Calculated properties

| Formula | Symmetry | System | Theory | Remark | Result |
|---|---|---|---|---|---|
| Cd₂OS | #8 | (0 1 0) slab, 5.8 Å film | LDA | - | calculated lowest direct band-gap energy E_dir 1.156 eV |
| CaPtAl₄ | #11 | Pb substitutional on Al (PbAl) (4-fold site), 1 in 16 | WC | doubtful: it includes the strain energy of another functional's geometry | substitution energy 1.5 eV |
| Ba4Au3Zn | Pmm2 | - | vdW-DF3-opt2 | - | N(E) within ~0.4 eV of EF 0.751 states/eV per atom |
| CdCl2-type nickel dioxide | - | two-dimensional structure, 1 layer | LAK | - | calculated lowest direct band-gap energy E_dir 2.314 eV |
| AgCu₃In₄Te₈ | #1 | Ni substitutional on Cu (NiCu) (site 1 of 3), 1 in 6 | BEEF-vdW | doubtful: the moment doesn't fit the electron count, so bands are partly filled on this k-mesh | calculated energy separation between the highest filled and lowest empty states 0.000 eV |
| Hf₃C₂O | #12 | (1 0 0) slab, 4.9 Å film | PBEsol | - | N(E) within ~0.2 eV of EF 0.434 states/eV per atom |
| Cs₂PbCl₂At₂ | #139 | neutral antisite At on the Cl sublattice (AtCl), 35-atom cell | r2SCAN | - | average outward displacement of the defect's nearest neighbors 0.254 Å; greatest distance moved by any host atom 0.254 Å |
| Rb₂LaOsO₆ | #225 | - | PBEsol | - | bulk elastic modulus 117 GPa |
| BaCu2Si | C2/m | - | HSE06 | - | calculated bandgap energy 0.0 eV |
| FeRu5Sn6 | C2/m | - | HSE06 | - | N(E) within ~0.4 eV of EF 0.365 states/eV per atom; spin polarization near the Fermi level -35.48 %; largest local spin magnetic moment μ_spin 3.170 μ_B |
| HfTi3C2 | P-3m1 | neutral Ti-on-Hf antisite, 36-atom cell, from the pure elements | HSE06 | doubtful: it includes the strain energy of another functional's geometry | formation enthalpy 0.0 eV |
| La5Pb3S | P63/mcm | neutral N interstitial, 36-atom cell, from the pure elements | HSE06 | doubtful: it includes the strain energy of another functional's geometry | formation enthalpy -0.9 eV |
| Y5SiSe4 | I4/m | - | HSE06 | - | N(E) within ~0.2 eV of EF 0.357 states/eV per atom |
| CuNiV₂O₇ | #9 | - | HSEsol | - | volume 13 Å³/atom |
| Sr₄MgIn₃ | #166 | - | PBEsol+D3(BJ) | - | N(E) within ~0.4 eV of EF 0.640 states/eV per atom |
| Ba₂CuSi₂O₇ | #113 | S substitutional on O (SO) (site 1 of 3), 1 in 28 | PBEsol | - | substitution energy 4.2 eV |